When Pb6S5Se [P-3m1] (+1.5% biaxial strain in the (0001) plane) is calculated with DFT (PBE), the a-axis lattice constant is 4.336 Å, the c is 20.62 Å, the theoretical density is 7.330 g/cm³, the average nearest-neighbor distance is 3.030 Å, the shortest bond length from Se to its first coordination sphere is 3.100 Å and the longest Se bond length in the first coordination shell is 3.100 Å.
We ran r2SCAN meta-GGA on Zr2Mo5CrN8 [P2/m] (at 9 GPa) and found that its a-axis lattice constant is 4.939 Å, its b is 2.884 Å, its c is 11.28 Å, its theoretical density is 8.538 g/cm³, its average nearest-neighbor distance is 2.131 Å and its shortest bond length from N to its first coordination sphere is 2.052 Å.